Calculations on the formation of solid molybdenum from MoOCl₄(g) and 4/3 NH₃(g) with evolution of 2/3 N₂(g), 1/2 O₂(g) and 4 HCl(g) with r2SCAN+rVV10//rev-vdW-DF2 (remark: this method missed its lab check, putting depositions too far uphill) yield an electronic reaction energy of 4.50 eV, a reaction free energy with each gas at 1 bar (200 °C) of 2.28 eV, a reaction free energy with each gas at 1 bar (300 °C) of 1.91 eV and a reaction free energy with each gas at 1 bar (400 °C) of 1.53 eV.
Calculations on the reaction 3 RhSi(s) + SiH4(g) → Rh3Si4(s) + 2 H2(g) with optB88-vdW//rev-vdW-DF2 (remark: not checked against measurements) yield an electronic reaction energy of -0.15 eV, a reaction free energy with each gas at 1 bar (200 °C) of -0.66 eV, a reaction free energy with each gas at 1 bar (300 °C) of -0.75 eV and a reaction free energy with each gas at 1 bar (400 °C) of -0.85 eV.
Calculations on the reaction Ru(cod)(CO)3(g) + 19/2 O2(g) → Ru(s) + 11 CO2(g) + 6 H2(g) (cod: 1,5-cyclooctadiene) with optB88-vdW//rev-vdW-DF2 (remark: this method missed its lab check, putting depositions too far uphill) yield an electronic reaction energy of -38.26 eV, a reaction free energy with each gas at 1 bar (200 °C) of -42.69 eV, a reaction free energy with each gas at 1 bar (300 °C) of -43.44 eV and a reaction free energy with each gas at 1 bar (400 °C) of -44.20 eV.
With RPBE//rev-vdW-DF2, we obtain for the reaction WCl5(g) + 3/2 Si3H8(g) → WSi2(s) + 5/2 SiCl2(g) + 6 H2(g) (remark: this method missed its lab check, putting depositions too far uphill) an electronic reaction energy of -0.90 eV, a reaction free energy with each gas at 1 bar (200 °C) of -4.44 eV, a reaction free energy with each gas at 1 bar (300 °C) of -5.10 eV and a reaction free energy with each gas at 1 bar (400 °C) of -5.76 eV.